First-principles data

ωB97M-V//ωB97X-D3(BJ) gives gaseous AlMe2(SiH3) (name: dimethyl(silyl)aluminium) an Al 3p character of the excess-electron orbital in the relaxed anion of 57 %, an Al 3s character of the excess-electron orbital in the relaxed anion of 14 %, a H 1s character of the excess-electron orbital in the relaxed anion of 10 %, a portion of the geometry-optimised anion's extra-electron orbital falling outside the shells occupied in the free atoms of 11 % and a r_rms of the extra electron's orbital in the relaxed anion of 2.4 Å.

LAK on r²SCAN geometries predicts that an O atom (bonded to 4 Zn at 1.93 to 2.02 Å) in amorphous Ga-Zn-O with Ga:Zn = 1:5 (sample 1, generated by quenching, no defect introduced) (remark: such values missed their lab check; a learned potential made the glass) has a ¹⁷O quadrupolar coupling constant C_Q of 1.65 MHz.

PBEsol + defect scattering theory predicts that off-center F on Si's site in ZrSi2 in Cmcm (the 4c Si site whose nearest neighbor is Si at 2.39 Å) (remark: not checked against measurements; another form has nearly the same energy) has a direction-averaged residual resistivity per atomic percent in the dilute limit of 44.8 μΩ cm per at.%.

DD-r²SCAN gives a substitutional Al atom in cubic diamond (C) (ground-state structure at each charge state q) a P_min (q = 0), lowest principal value of the elastic dipole tensor P_ij (P > 0 for expansion) of 23.9 eV, a P_2 (q = 0), elastic dipole tensor eigenvalue with P_1 ≤ P_2 ≤ P_3 (positive for expansion) of 32.6 eV and a largest principal value of the elastic dipole tensor in charge state 0 (positive for lattice expansion) of 32.6 eV.

r²SCAN+rVV10 predicts that a (100) superlattice of rutile TiO2 and GeO2 (3 and 1 cation planes in turn, stress-free, space group P2/m, the ideal rutile cell's axes) (remark: not checked against measurements) has an a-axis length of 4.551 Å, a b-axis lattice constant of 4.545 Å, a unit-cell dimension c of 2.926 Å, a formula-unit volume of 30.26 Å³ and a maximum lattice angle deviation from 90° of 0.3 degrees.

DFT-r2SCAN gives an O atom (bonded to 3 Ga; 3.20 Å from the defect) at an O vacancy holding one H (charge -1; as H on metal; the missing O was bonded to 2 Ga and 1 Zn; nearest metals Ga at 1.4 Å, Zn at 1.5 Å, Ga at 2.1 Å, Zn at 3.1 Å and Ga at 3.3 Å) in amorphous Ga-Zn oxide (Ga:Zn = 2:1) (remark: not checked against measurements; a learned potential made the glass; metals trap two of the electrons, and in HSE06 such forms are almost never as stable as charge +1; without the cell's charged background, about 0.2 eV higher per unit of positive charge; with the core hole its sign may differ) an initial-state contribution to the O 1s binding energy shift from the average over O atoms in the defect-free film of -0.59 eV and an initial-state chemical shift of the O 1s XPS binding energy from the same atom's defect-free value of -0.06 eV.

optB88-vdW//r²SCAN+rVV10 predicts that the reaction [C7H7N]H* + Hf(NMe2)4 → [C7H7N]Hf(NMe2)3* + HNMe2 (Hf(NMe2)4 = tetrakis(dimethylamido)hafnium) at a full inhibitor layer of p-toluidine (bound by toluidine → C7H8N* + ½ H2; 2.0 per nm²) on pristine W(110) (slab cell with a surface area of 1.48 nm²) (remark: not checked against measurements) has an E_TS relative to the separated reactants of -0.39 eV, a reaction barrier from the adsorbed state of 0.73 eV, an E(adsorbed products) − E(separated reactants) of -0.93 eV and a ΔE, separated reactants → separated products of -0.50 eV.

LAK on r²SCAN geometries gives an O atom (bonded to 2 In, 1 Ga and 1 Zn; to 2 In and 1 Ga without the defect; 4.00 Å from the defect) at interstitial H (charge -1; as H on metal; nearest metals In at 1.8 Å, In at 2.1 Å, Zn at 2.6 Å, Ga at 3.1 Å and In at 3.2 Å) in non-crystalline In–Ga–Zn oxide with [In]:[Ga]:[Zn] = 3:1:2 (remark: such values missed their lab check; a learned potential made the glass; usually not the lowest form at this charge) a ¹⁷O quadrupolar coupling constant C_Q of 4.17 MHz.

HSE06-D3(BJ)//r²SCAN+rVV10 predicts that the reaction MoOCl4 → MoOCl3* + Cl* on amorphous WO3 with 4.1 OH per nm² (a model of tungsten's native oxide) (1.46 nm² cell) (remark: r2SCAN+rVV10 missed its lab check on barriers; one patch of a glass that a learned potential made) has a reaction barrier from the adsorbed state of 0.74 eV and an E_TS relative to the separated reactants of -0.39 eV.

optB88-vdW//r²SCAN+rVV10 predicts that HfCl4 adsorbed on a full inhibitor layer of butanethiol (bound by BuSH → C4H9S* + ½ H2; 5.7 per nm²), less one molecule per cell, on pristine Ru(0001) (slab cell with a surface area of 1.57 nm²) (remark: not checked against measurements) has a molecular adsorption energy (negative if bound) of -0.57 eV.

r²SCAN+rVV10 gives Si(110), with one H on each top Si atom, after replacing 7.2 H per nm² by F (1.25 nm² cell) a Q_Bader (mean) of added F bound to 1 Si of -0.87 e and a mean bonded F-Si interatomic distance, added F attached to 1 Si of 1.608 Å.

PBE0-D3(BJ) predicts that the gas-phase reaction SiH3(nBu) → SiH4 + C4H8 (C4H8: 1-butene) (remark: not checked against measurements) has a Δ‡H at 298 K (one step) of 297.8 kJ/mol and a ΔS‡ (298 K, 1 bar), one step of -12 J/(mol K).